Calculated properties

Compound; Space group; System; Theory; Remark; EA (semi-local DFT) [eV]; Semilocal IP [eV]
orthorhombic RbPrCdTe3; No. 63; (010)-oriented surface; r²SCAN+rVV10; 4f levels left out; 1.84; 3.56
triclinic AgHg3Cl8; No. 2; (10-1)-oriented surface; r²SCAN+rVV10; -; 6.74; 7.41
tetragonal K2ZnF4; No. 139; (001)-oriented surface; r²SCAN+rVV10; -; 0.55; 5.60
MgCd3Se4; P-43m; (110) surface; r²SCAN+rVV10; -; 4.63; 6.19
cubic BaTa2O6; No. 225; (100)-oriented surface; r²SCAN; -; 3.01; 5.51
stillwellite-type BaBPO5; -; (10-10)-oriented surface; r²SCAN; -; 0.77; 7.17
tetragonal Cu2AlBS4; No. 82; (101)-oriented surface; r²SCAN; from the mean of two faces 0.3 eV apart; 3.43; 5.58
rhombohedral Al4C3; -; (0001)-oriented surface; r²SCAN+rVV10; -; 2.49; 4.17
rhombohedral Mg2P2Se6; No. 148; (0001)-oriented surface; r²SCAN+rVV10; -; 3.90; 6.27
orthorhombic TiGeO4; No. 65; (100)-oriented surface; r²SCAN+rVV10; -; 6.09; 7.80
NaAlTe3; P21/c; (100) surface; r²SCAN+rVV10; -; 3.96; 5.13
chalcopyrite AgGaSe2; No. 122; (110)-oriented surface; r²SCAN+rVV10; -; 4.71; 5.64
La2B4O9; P-1; (10-1) surface; r²SCAN; about 1.4 eV less on a face of like energy; 1.87; 7.17
tetragonal Cu2MgGeTe4; No. 121; (001)-oriented surface; r²SCAN; -; 4.32; 4.77
orthorhombic Cu3TaSe2S2; No. 35; (110)-oriented surface; r²SCAN+rVV10; -; 2.85; 4.70
monoclinic Cd2AsCl2; No. 14; (11-1)-oriented surface; r²SCAN+rVV10; about 0.6 eV less on a face of like energy; 4.15; 5.58